Simulation summary

tetragonal NaAgSe in P4/nmm; GGA-PBEsol (remark: doubtful); elastic modulus C44 16.42 GPa; VRH Poisson's ratio 0.311; longitudinal wave velocity of the polycrystalline aggregate 3.407 km/s; polycrystalline shear wave velocity 1.784 km/s; Debye temperature derived from elastic moduli 214.8 K
Rb2IBr in P4/mmm; SevenNet-0 (machine-learned potential); elastic modulus C44 3.26 GPa
rock-salt tantalum carbide; GGA-PBE; elastic modulus C44 175.8 GPa; VRH Poisson's ratio 0.228; longitudinal wave velocity of the polycrystalline aggregate 6.565 km/s; polycrystalline shear wave velocity 3.898 km/s; Debye temperature derived from elastic moduli 573.8 K; vs measured: C44 153 GPa (B1, single crystal, ultrasonics), Poisson's ratio 0.24 (face centered cubic), Debye temperature 459 K (NaCl type, 298 K, diffraction, X-ray Debye-Waller factors)
tetragonal Th₂Cu in I4/mcm; GGA-PBEsol; elastic modulus C44 38.34 GPa; VRH Poisson's ratio 0.320; longitudinal wave velocity of the polycrystalline aggregate 3.260 km/s; polycrystalline shear wave velocity 1.677 km/s; Debye temperature derived from elastic moduli 192.8 K
rhombohedral Ti₂NbMoC₄ in R3m; PET-OMat-S (machine-learned potential); elastic modulus C44 189.0 GPa; VRH Poisson's ratio 0.248; longitudinal wave velocity of the polycrystalline aggregate 8.795 km/s; polycrystalline shear wave velocity 5.090 km/s; Debye temperature derived from elastic moduli 766.8 K
ScPtSb in F-43m, on the lattice of ScNiSb; r²SCAN; elastic modulus C44 87.81 GPa; VRH Poisson's ratio 0.341; longitudinal wave velocity of the polycrystalline aggregate 5.507 km/s; polycrystalline shear wave velocity 2.705 km/s; Debye temperature derived from elastic moduli 340.2 K
Hg2MgTe3 in P3m1; GGA-PBEsol (remark: doubtful: the k-mesh, or the interpolation on it, may be too coarse); elastic modulus C44 9.76 GPa; VRH Poisson's ratio 0.372; longitudinal wave velocity of the polycrystalline aggregate 2.887 km/s; polycrystalline shear wave velocity 1.302 km/s; Debye temperature derived from elastic moduli 134.7 K
cubic PbGe in F4̄3m; GGA-PBE; elastic modulus C44 21.24 GPa
trigonal GaBAsSb in P3m1; GGA-PBE; elastic modulus C44 -13.20 GPa
trigonal InGa₄AlP₆ in P3m1; MACE-MPA-0 (machine-learned potential); elastic modulus C44 33.96 GPa
trigonal Na₂PdC₂ in P3̄m1; PET-OMAD-S (machine-learned potential); elastic modulus C44 9.78 GPa; VRH Poisson's ratio 0.305; longitudinal wave velocity of the polycrystalline aggregate 4.896 km/s; polycrystalline shear wave velocity 2.593 km/s; Debye temperature derived from elastic moduli 329.1 K
TaV2WCN3 in P3m1; PET-OMAD-S (machine-learned potential); elastic modulus C44 223.2 GPa
Cd2Hg2S3Te in P3m1; Stillinger-Weber (force field); elastic modulus C44 23.61 GPa
trigonal AlB₂P₂As in P3m1; MACE-MPA-0 (machine-learned potential); elastic modulus C44 43.80 GPa; VRH Poisson's ratio 0.283; theoretical Vickers hardness (H_v, empirical model) 7.574 GPa; longitudinal wave velocity of the polycrystalline aggregate 6.972 km/s; polycrystalline shear wave velocity 3.835 km/s; Debye temperature derived from elastic moduli 515.4 K
tetragonal TiSiC₂ in P4̄m2; PET-OMat-S (machine-learned potential); elastic modulus C44 29.82 GPa; VRH Poisson's ratio 0.368; longitudinal wave velocity of the polycrystalline aggregate 8.298 km/s; polycrystalline shear wave velocity 3.788 km/s; Debye temperature derived from elastic moduli 555.8 K
trigonal NiCuSnBi in P3m1; PET-OMat-S (machine-learned potential); elastic modulus C44 42.58 GPa; VRH Poisson's ratio 0.315; longitudinal wave velocity of the polycrystalline aggregate 3.682 km/s; polycrystalline shear wave velocity 1.913 km/s; Debye temperature derived from elastic moduli 236.9 K
PdCo3Si4 in R3; GFN1-xTB (tight binding); elastic modulus C44 59.47 GPa; VRH Poisson's ratio 0.349; longitudinal wave velocity of the polycrystalline aggregate 5.944 km/s; polycrystalline shear wave velocity 2.864 km/s; Debye temperature derived from elastic moduli 415.4 K
tetragonal Li₃AuI₄ in I4/mmm; PET-MAD-S 1.6 (machine-learned potential); elastic modulus C44 9.99 GPa; VRH Poisson's ratio 0.298; longitudinal wave velocity of the polycrystalline aggregate 2.782 km/s; polycrystalline shear wave velocity 1.493 km/s; Debye temperature derived from elastic moduli 164.5 K
V2WTi in Fm-3m; GGA-PBEsol; elastic modulus C44 48.66 GPa; VRH Poisson's ratio 0.373; longitudinal wave velocity of the polycrystalline aggregate 5.353 km/s; polycrystalline shear wave velocity 2.407 km/s; Debye temperature derived from elastic moduli 332.9 K
trigonal Si₃CSn₂ in P3m1; PET-OMat-S (machine-learned potential); elastic modulus C44 36.23 GPa; VRH Poisson's ratio 0.267; longitudinal wave velocity of the polycrystalline aggregate 5.432 km/s; polycrystalline shear wave velocity 3.063 km/s; Debye temperature derived from elastic moduli 366.1 K
cubic zirconium carbide; GGA-PBE; elastic modulus C44 153.6 GPa; vs measured: C44 159 GPa (rock salt, single crystal)
GaAlPSb in R3m; PET-OMat-S (machine-learned potential); elastic modulus C44 27.23 GPa
Y3GeF5 in P-62m; PET-MAD-S 1.6 (machine-learned potential); elastic modulus C44 11.45 GPa
trigonal VCr₇N₈ in P3m1; SevenNet-0 (machine-learned potential) (remark: doubtful); elastic modulus C44 143.8 GPa; VRH Poisson's ratio 0.297; longitudinal wave velocity of the polycrystalline aggregate 8.186 km/s; polycrystalline shear wave velocity 4.398 km/s; Debye temperature derived from elastic moduli 719.2 K
rhombohedral ScBiTi₂O₆ in R3; MACE-MPA-0 (machine-learned potential); elastic modulus C44 44.47 GPa; VRH Poisson's ratio 0.375; longitudinal wave velocity of the polycrystalline aggregate 5.896 km/s; polycrystalline shear wave velocity 2.639 km/s; Debye temperature derived from elastic moduli 386.5 K
trigonal In₃NPAs in P3m1; PET-OMAD-S (machine-learned potential); elastic modulus C44 24.01 GPa; VRH Poisson's ratio 0.329; theoretical Vickers hardness (H_v, empirical model) 4.163 GPa; longitudinal wave velocity of the polycrystalline aggregate 4.375 km/s; polycrystalline shear wave velocity 2.209 km/s; Debye temperature derived from elastic moduli 260.2 K
tetragonal YAl₂GaN₄ in I4/mmm; PET-OMAD-S (machine-learned potential); elastic modulus C44 15.66 GPa; VRH Poisson's ratio 0.365
rhombohedral Zr₂Si₃C₅ in R3m; PET-MAD-S 1.6 (machine-learned potential); elastic modulus C44 24.61 GPa; VRH Poisson's ratio 0.330
InAlN2 in P3m1; MACE-MPA-0 (machine-learned potential); elastic modulus C44 51.70 GPa; VRH Poisson's ratio 0.308; theoretical Vickers hardness (H_v, empirical model) 9.709 GPa; longitudinal wave velocity of the polycrystalline aggregate 6.599 km/s; polycrystalline shear wave velocity 3.475 km/s; Debye temperature derived from elastic moduli 489.0 K
trigonal TaWCN in P31m; PET-OMAD-S (machine-learned potential); elastic modulus C44 221.1 GPa; VRH Poisson's ratio 0.233; longitudinal wave velocity of the polycrystalline aggregate 6.441 km/s; polycrystalline shear wave velocity 3.798 km/s; Debye temperature derived from elastic moduli 571.8 K
rhombohedral Na₂TaNbO₆ in R3; SevenNet-l3i5 (machine-learned potential); elastic modulus C44 41.58 GPa
cubic lanthanum bismuthide in Fm3̄m; GGA-PBEsol; elastic modulus C44 16.13 GPa; VRH Poisson's ratio 0.271; longitudinal wave velocity of the polycrystalline aggregate 3.348 km/s; polycrystalline shear wave velocity 1.875 km/s; Debye temperature derived from elastic moduli 188.2 K; vs measured: Debye temperature 179 K (NaCl type, calorimetric, extrapolated to 0 K)